Computed values

Rh4PtAl5 (110) [P4/mmm], 8.3-Å-thick slab by WC -> WF 4.70 eV
SrPtAuIn [R3m], neutral Pt vacancy defect, 32-atom supercell by DFT (r2SCAN) -> mean radial displacement of the defect's first coordination shell (positive outward) -0.004 Å, maximum change in position of a host atom 0.109 Å
CsBiSTe [R3m] by DFT (r2SCAN) -> E_form -0.81 eV/atom
Be4CdZn3Te8 [P3m1], neutral Be vacancy defect (site 2 of 4), 48-atom supercell by r2SCAN+rVV10 (remark: doubtful: the moment doesn't fit the electron count, so bands are partly filled on this k-mesh) -> total spin magnetic moment of the cell 1.128 μB, largest on-site spin moment 0.145 μB
Y2TiPt3Al4 [P-4m2], neutral Y on the Pt site (5-fold site), 30-atom supercell by DFT (r2SCAN) -> mean radial displacement of the defect's first coordination shell (positive outward) 0.308 Å, maximum change in position of a host atom 0.450 Å
In3P2As [P63mc], neutral P-on-As antisite, 36-atom cell by MS2 -> calculated largest eigenvalue gap in the neighborhood of the Fermi level 0.614 eV, calculated electronic gap between occupied and empty levels 0.614 eV
Y8SiAs4S3 [R-3m], neutral As vacancy (site 1 of 2), 32-atom cell, from the pure elements by SOGGA (remark: doubtful: it includes the strain energy of another functional's geometry) -> defect formation enthalpy ΔH_f 3.58 eV
Ca2Pd3 (101) [P4/mbm], 10.7-Å-thick slab by MS-PBEl -> WF 2.83 eV
copper indium sulfide (010) [Pna2_1], 7.7-Å-thick slab by PET-OMat-S (machine-learned potential) -> surface energy σ 0.38 J/m²
V4AuC3 [P63/mmc], Ni substituting for Au, 25% Ni by MS-B86bl -> DOS near E_F (about ±0.4 eV) 0.580 states/eV per atom
Ca8Ga2Si (100) [C2/m], 8.5-Å-thick slab by hybrid DFT (HSE06) -> calculated bandgap energy 0.00 eV
AlB2-type magnesium diboride [P6/mmm], Y on the Mg site, 1 out of 8 by DFT-LDA -> DOS near E_F (about ±0.4 eV) 0.208 states/eV per atom
Ta3VN4 [P-6m2], neutral vanadium vacancy defect, 32-atom supercell by DFT (PBEsol) (remark: doubtful: the moment doesn't fit the electron count, so bands are partly filled on this k-mesh) -> total spin magnetic moment of the cell 1.25 μB, largest on-site spin moment 0.345 μB
ScCuGe [P31m] by DFT (r2SCAN) -> DOS near E_F (about ±0.4 eV) 0.189 states/eV per atom
Nb7Au [P4/mmm], Ti on the Nb site (site 3 of 3), 1 out of 28 by DFT (r2SCAN) -> DOS near E_F (about ±0.4 eV) 0.855 states/eV per atom
HfPtCuIn [F-43m] by hybrid DFT (HSE06) (remark: doubtful: it includes the strain energy of another functional's geometry) -> E_form -0.70 eV/atom